Simulation summary

Crystal	Symmetry	System	Theory	Remark	Result	experiment
C3H9ClSi	P21/m	at 4 GPa	rVV10	-	directionally averaged hole effective mass (harmonic mean) 1.412 m_0	-
C₁₆H₁₂N₈Se₂	P-1, triclinic	at 3 GPa	r2SCAN+D3(BJ)	doubtful	directionally averaged hole effective mass (harmonic mean) 2.821 m_0	-
C26H12S8	P-1	-	HSE12	doubtful	directionally averaged hole effective mass (harmonic mean) 1.162 m_0	-
CsAuF₆	R-3, rhombohedral	-	DFT (r2SCAN)	doubtful	directionally averaged hole effective mass (harmonic mean) 6.725 m_0	-
Sc₂In₂BN₅	R3m, rhombohedral	-	mBJ	-	directionally averaged hole effective mass (harmonic mean) 0.824 m_0	-
NaSrHgBi	F-43m, cubic	-3% biaxial strain in the (001) plane	HSE03	doubtful	directionally averaged hole effective mass (harmonic mean) 0.155 m_0	-
AsTaO4	Cmc21	-	BEEF-vdW	doubtful	directionally averaged hole effective mass (harmonic mean) 2.677 m_0	-
BaSrSn₂Br₁₂	R-3m, rhombohedral	-	DFT (PBEsol)	-	directionally averaged hole effective mass (harmonic mean) 2.530 m_0	-
NaLi2AcBi2	P-3m1	-	WC	doubtful: the gap is so narrow that the bands may be inverted	directionally averaged hole effective mass (harmonic mean) 0.167 m_0	-
C₇H₈As₂O₂	Cc, monoclinic	-	r2SCAN+rVV10	doubtful	directionally averaged hole effective mass (harmonic mean) 2.817 m_0	-
brookite TiO₂	Pbca, orthorhombic	-	DFT (r2SCAN)	-	directionally averaged hole effective mass (harmonic mean) 1.500 m_0	TiO2 (anatase, I41/amd): hole mass 0.8 m_e
WMoSSe₃	Pm, monoclinic	-1.6% uniaxial strain along [010]	GFN1-xTB (tight binding)	doubtful: it relaxed to a cell whose proportions differ from the given one's by over 8%	directionally averaged hole effective mass (harmonic mean) 1.151 m_0; energy relative to the unstrained structure 2.423 meV atom⁻¹; axial stress under uniaxial loading (tensile positive) -2.645 GPa	-
InGa2Al3As6	P3m1	-	DFT (PBEsol)	-	directionally averaged hole effective mass (harmonic mean) 0.192 m_0	-
Ba₂SeH₂	I4/mmm, tetragonal	-0.8% uniaxial strain along [100]	DFT (r2SCAN)	doubtful: two programs disagree under PBEsol	directionally averaged hole effective mass (harmonic mean) 2.323 m_0	-
vacancy-ordered double perovskite Rb2SeBr6	Fm-3m	+1.2% uniaxial strain along [111]	DFT-LDA	doubtful	directionally averaged hole effective mass (harmonic mean) 1.152 m_0	-
CuSiO3	Pmma	-2.4% biaxial strain in the (001) plane	r2SCAN+D3(BJ)	not the ground state; doubtful	directionally averaged hole effective mass (harmonic mean) 2.022 m_0; energy relative to the unstrained structure 8.079 meV atom⁻¹	-
ScAsO₄	P2₁/c, monoclinic	-	rSCAN	-	directionally averaged hole effective mass (harmonic mean) 2.062 m_0	-
wolframite-type InNbO₄	-	+1% biaxial strain in the (001) plane	DFT (r2SCAN)	-	directionally averaged hole effective mass (harmonic mean) 1.989 m_0; energy relative to the unstrained structure 1.947 meV atom⁻¹; average of the two in-plane principal stresses (tension taken as positive) 2.777 GPa	-
Hf2SnS2Se4	P3m1	at 3 GPa	OFR2	-	directionally averaged hole effective mass (harmonic mean) 0.283 m_0	-
CdMnS₂	Cm, monoclinic	-	DFT-LDA	doubtful	directionally averaged hole effective mass (harmonic mean) 0.859 m_0	-
ZnSn₃O₄	P4mm, tetragonal	-	rev-vdW-DF2	-	directionally averaged hole effective mass (harmonic mean) 0.913 m_0	-
FrCsAu6Se4	C2/m	+1.6% biaxial strain in the (010) plane	DFT (r2SCAN)	doubtful: it relaxed to a cell whose proportions differ from the given one's by over 8%	directionally averaged hole effective mass (harmonic mean) 0.593 m_0; energy relative to the unstrained structure 0.735 meV atom⁻¹; average of the two in-plane principal stresses (tension taken as positive) 0.257 GPa	-
SiO₂	P6₂22, hexagonal	+1.6% uniaxial strain along [0001]	GLLB-SC	doubtful	directionally averaged hole effective mass (harmonic mean) 2.952 m_0	-
Mg₅ZnSTe₅	P3m1, trigonal	-	r2SCAN-L	-	directionally averaged hole effective mass (harmonic mean) 0.471 m_0	-
BaSi₄O₉	C2, monoclinic	-	DFT (PBEsol)	doubtful	directionally averaged hole effective mass (harmonic mean) 2.083 m_0	-
MgIn₂Se₂Te₂	C2, monoclinic	-3.6% biaxial strain in the (001) plane, other dimensions held	DFT-LDA	-	directionally averaged hole effective mass (harmonic mean) 0.196 m_0	-
NaLaIn₂Cl₆	R3, rhombohedral	-	hybrid DFT (HSE06)	doubtful	directionally averaged hole effective mass (harmonic mean) 5.514 m_0	-
LaFBr₂	R3m, rhombohedral	-	DFT (r2SCAN)	-	directionally averaged hole effective mass (harmonic mean) 1.118 m_0	-
Mg2ZrHfN4	P2/m	-	DFT (r2SCAN)	-	directionally averaged hole effective mass (harmonic mean) 0.485 m_0	-
SiGeS₄	I-4, tetragonal	-	SCAN	-	directionally averaged hole effective mass (harmonic mean) 1.246 m_0	-
Pb5CdSe3Te3	P3m1	-1.5% biaxial strain in the (11-20) plane	DFT (PBEsol)	-	directionally averaged hole effective mass (harmonic mean) 0.160 m_0; energy relative to the unstrained structure 3.543 meV atom⁻¹; average of the two in-plane principal stresses (tension taken as positive) -1.258 GPa	-
Cs₂NiBrCl₅	I4mm, tetragonal	-	hybrid DFT (HSE06)	doubtful: the cell may not be fully relaxed	directionally averaged hole effective mass (harmonic mean) 1.839 m_0	-